1. Sc11Ti2Cu13O26 (space group P1), far pair: r²SCAN+D3(BJ)-ATM computed maximum gap around the Fermi energy 1.509 eV, computed energy gap between occupied and unoccupied states 0.652 eV
2. TiRhP (space group F-43m): DFT-r2SCAN computed band gap 1.0 eV
3. CaMgP (space group No. 139), neutral phosphorus vacancy, 30-atom cell: DFT-r2SCAN mean radial displacement of the defect's first coordination shell (positive outward) 0.049 Å, maximum displacement of a host atom from its unrelaxed position 0.069 Å
4. Cd₃InAlO₆ (space group No. 160): DFT-r2SCAN lattice parameter along the a axis 3.407 Å, unit-cell edge length c 44.82 Å
5. InCdTiCl₆ (space group No. 149), (112̄0) surface plane, 6.6 Å film: DFT-PBEsol EA 4.2 eV
6. antifluorite K₂Po, (1 1 1) surface plane, 9.6 Å film: r²SCAN+D4 IP 3.6 eV
7. BaMo₆Te₆ (space group No. 174), neutral molybdenum vacancy (site 1 of 2), 26-atom cell, from the pure elements: r²SCAN+D3(BJ) energy of formation 2.4 eV
8. Ge₃N₄, (0001) film, about 8 Å thick: DFT-r2SCAN computed smallest direct gap 1.109 eV
9. CuSnBi (space group No. 216), indium on the tin site, 1 in 8: DFT (LDA) computed energy gap between occupied and unoccupied states 0.000 eV
10. Ti3VCN3 (space group R3m), P substituting for N (site 2 of 3), 1 in 12: DFT-r2SCAN electronic density of states near the Fermi level (within about 0.4 eV) 0.391 states/eV per atom
11. Rb₃LuF₆ (space group No. 12), bromine on the fluorine site (3-fold site), 1 in 18: SevenNet-l3i5 (machine-learned potential) substitution energy E_sub 2.5 eV
12. Ga7AlAs8 (space group R3), Ti substituting for Ga (site 3 of 3), 1 in 14: AM05 net magnetic moment of the simulation cell (spin only) 0.926 μ_B, maximum spin magnetic moment on a single atom 0.614 μ_B